Calculated properties

ωB97X-D3(BJ) run on the gas-phase oxidative addition Co(CH2CHCH2)(CO)2 + Si2H6 → Co(CH2CHCH2)(SiH3)2(CO)2 (remark: the bond is only partly broken in the product) finished: Hirshfeld charge of the cobalt atom in the product = -0.07 e
RPBE run on cobalt (space group P63/mmc, hexagonal), FM finished: clamped-ion B under isotropic strain = 189 GPa
r2SCAN molecular dynamics run on p(2×2)-reconstructed Si(100) slab (initially adsorbate-free, tilted dimers) with HF added at an areal density of 1.7 nm⁻², recoil ejection of F from the surface, F knocked outward at 0° to the surface normal, no atom higher, 1 F-Si bond to the substrate, 1.18 nm² supercell at 0 K (remark: not checked against measurements) finished: estimated residual outward kinetic energy of F after escape, for a recoil energy of 6.825 eV = 0.16 eV, estimated residual outward kinetic energy of F after escape, for a recoil energy of 8.42 eV = 2.05 eV
ωB97M-V/SMD//B3LYP-D4 run on aqueous cleavage of the Si-O bond of Si(OSi(OH)3)2F-OSi(OH)3 (a cluster model of SiO2) by F⁻, associative attack at 1 molar etchant, with 3 more water molecules included explicitly (remark: this method missed its lab check) finished: ΔG of the reactant complex vs. separated reactants (25 °C) = -14.5 kJ mol⁻¹, relative Gibbs energy of the intermediate adduct (25 °C, separated reactants taken as zero) = 13.8 kJ mol⁻¹, G(TS2) − G(separated reactants) for the Si–O bond-breaking step at 25 °C = 53.6 kJ mol⁻¹, Gibbs free energy of the product complex relative to the separated reactants at 25 °C = 19.0 kJ mol⁻¹
HSE06 (partly with r2SCAN force constants) + T-matrix and Boltzmann transport run on zinc-blende GaAs (space group F-43m), interstitial Zn, charge +2, no free-carrier scattering, 1e20 defects/cm³ (remark: the same calculation in r2SCAN missed its lab check on dopants that give free carriers; the defect's scattering is probably a little low) finished: average phonon-defect scattering rate at 0.5 THz = 0.022 ns⁻¹, average phonon-defect scattering rate at 1 THz = 0.65 ns⁻¹, average phonon-defect scattering rate at 1.5 THz = 13 ns⁻¹, average phonon-defect scattering rate at 2 THz = 89 ns⁻¹, average phonon-defect scattering rate at 3 THz = 40 ns⁻¹, average phonon-defect scattering rate at 4 THz = 60 ns⁻¹
DD-PBE0 on HSE06 geometries run on β-Si3N4 (space group P63/m), C on Si's site next to P on Si's site, charge 0, spin 1/2, about C1 symmetry, nucleus: P with 4 N at 1.54 to 1.69 Å, part of the defect, 3.36 Å from the atom with the most spin finished: local spin population from Voronoi analysis = 0.005 electrons
LAK on r2SCAN geometries run on amorphous In-Ga-Zn oxide (In:Ga:Zn = 3:1:2), O atom (bonded to 2 In and 1 Ga at 1.82 to 2.18 Å), defect-free, quenched sample 5 (remark: such values missed their lab check; a learned potential made the glass) finished: ¹⁷O quadrupole coupling constant (C_Q) = 4.78 MHz
RPBE//rev-vdW-DF2 run on CH3-precovered Mo(110) (5.3 CH3 per nm²) with adsorbed CH2, surface cell area 1.12 nm² (remark: the same calculation in rev-vdW-DF2 missed its lab check on clean surfaces; the layer rearranges into a higher form than its reference, and a lower one may exist) finished: formation energy w.r.t. CH4(g) + H2(g) = 1.13 eV, change in adsorption energy relative to the clean surface (positive = weaker binding) = 0.42 eV
PBEsol run on SiO2 (amorphous, surface OH: 4.1 nm⁻²), band of the bend of OH bonded to Si (one mode per cell) at the reacting site after the step O-H* + O-Hf(NEtMe)3* → (O)2Hf(NEtMe)2* + HNEtMe (earlier: Hf(NEtMe)4 binds at O-H and loses NEtMe as HNEtMe), cell area 1.5 nm² (remark: not checked against measurements; one small patch, and a learned potential made the glass; the product may have lower forms) finished: IR intensity per cell with the field normal to the surface = 3.0 km/mol
rev-vdW-DF2 run on CH2C(C)NC adsorbed on CoSi(100) exposing both Co and Si atoms finished: net Bader charge of the adsorbate = -1.93 e, Δφ on adsorption at 1.17 nm² per adsorbate = 0.03 eV, harmonic ν_max of the adsorbate = 3125 cm-1
r2SCAN ΔSCF on r2SCAN+rVV10 geometries run on clean (001) face of TiSi2 in the C54 structure, O atom (bonded to H and C, and to Ti of the surface) of intact adsorbed EtCOOH, at a coverage of 0.64/nm² (remark: its lab check passed, but had no case like this; the thin slab distorts; the surface is metastable, as it has a lower form; a bond of the surface opens) finished: O 1s core-level binding energy (CLBE, Fermi-level reference, aligned to one measured peak) = 533.86 eV
rev-vdW-DF2 run on Hf in place of one Ti atom 4.5 Å below the Ti(0001) surface (remark: magnetic, but relaxed without spin) finished: z(Hf) − z(top atoms of clean surface) = -4.49 Å, off-centre displacement of the hafnium atom = 0.03 Å, d_min(Hf–Ti) = 2.91 Å, Bader charge of the hafnium atom = -0.74 e, largest host-lattice atomic displacement u_max = 0.10 Å